Calculated properties

## tungsten dioxide (WO2) (#194), freestanding sheet, 1-layer-thick film
PBE0@PBE results
electron affinity: 4.3 eV